DFT results

Compound & Space group & System & Theory & Harmonic mean of the directional hole effective masses [m0] & Total energy per atom referenced to zero strain [meV/atom] & Average of the two in-plane principal stresses (tension taken as positive) [GPa] \\
\hline
MgCdZn2S4 & I-42m & +0.75% biaxial strain in the (001) plane & DFT (PBEsol) & 0.427 & 0.427 & 0.503 \\